Calculated properties

[DD-RSH-CAM] ZrHfO4 [P-1, #2], Mn_Zr center, an ordered alloy (remark: this charge state isn't settled): minimum Mn–O interatomic distance in charge state +3 = 1.76 Å, off-centre displacement of the Mn atom at charge +3 = 0.59 Å, minimum Mn–O interatomic distance in charge state +1 = 1.84 Å, off-centre displacement of the Mn atom at charge +1 = 0.40 Å, minimum Mn–O interatomic distance in charge state 0 = 1.84 Å, off-centre displacement of the Mn atom at charge 0 = 0.29 Å
[HSE06] tetragonal TiBaO3 [P4mm, #99], Mn_Ba center (remark: the perfect host is probably unstable at 0 K): minimum Mn–O interatomic distance in charge state +1 = 1.88 Å, off-centre displacement of the Mn atom at charge +1 = 1.35 Å, minimum Mn–O interatomic distance in charge state 0 = 2.13 Å, off-centre displacement of the Mn atom at charge 0 = 0.92 Å, minimum Mn–O interatomic distance in charge state -1 = 2.12 Å, off-centre displacement of the Mn atom at charge -1 = 0.92 Å
[DD-RSH-CAM] zircon-type ZrSiO4, Mn_Si center: minimum Mn–O interatomic distance in charge state -1 = 1.82 Å, off-centre displacement of the Mn atom at charge -1 = 0.00 Å, minimum Mn–O interatomic distance in charge state -2 = 1.92 Å, off-centre displacement of the Mn atom at charge -2 = 0.00 Å
[HSE06] ceria (cerium(IV) oxide) [Fm-3m, cubic], substitutional manganese impurity at the cerium site: minimum Mn–O interatomic distance in charge state -1 = 1.89 Å, off-centre displacement of the Mn atom at charge -1 = 0.92 Å, minimum Mn–O interatomic distance in charge state -3 = 2.32 Å, off-centre displacement of the Mn atom at charge -3 = 0.12 Å